First-principles data

Formula & Symmetry & System & Method & Remark & Result \\
\hline
zinc-blende InAs & F4̄3m, cubic & substitutional P on the In site, charge +2, no free-carrier scattering, 1e20 defects/cm³ & r2SCAN + T-matrix and Boltzmann transport & this method missed its lab check on dopants that give free carriers; the host's gap nearly or wholly closes in this functional & mean phonon-defect scattering rate τ⁻¹ at 0.5 THz from the mass perturbation V_M alone 0.032 ns⁻¹; mean phonon-defect scattering rate τ⁻¹ at 1 THz from the mass perturbation V_M alone 0.69 ns⁻¹; mean phonon-defect scattering rate τ⁻¹ at 1.5 THz from the mass perturbation V_M alone 7.3 ns⁻¹; mean phonon-defect scattering rate τ⁻¹ at 2 THz from the mass perturbation V_M alone 36 ns⁻¹ \\
diamond (C) & - & Cu substitutional, charge -1, 2 unpaired electrons, no free-carrier scattering, 1e20 defects/cm³ & r2SCAN + T-matrix and Boltzmann transport & this method missed its lab check on dopants that give free carriers; leaves out scattering by the defect's spin or reorientation; rough, as its spin state depends on the k-points & mean phonon-defect scattering rate τ⁻¹ at 4 THz from the mass perturbation V_M alone 1.0 ns⁻¹; mean phonon-defect scattering rate τ⁻¹ at 6 THz from the mass perturbation V_M alone 8.2 ns⁻¹; mean phonon-defect scattering rate τ⁻¹ at 8 THz from the mass perturbation V_M alone 61 ns⁻¹; mean phonon-defect scattering rate τ⁻¹ at 12 THz from the mass perturbation V_M alone 310 ns⁻¹; mean phonon-defect scattering rate τ⁻¹ at 16 THz from the mass perturbation V_M alone 81 ns⁻¹; mean phonon-defect scattering rate τ⁻¹ at 24 THz from the mass perturbation V_M alone 75 ns⁻¹ \\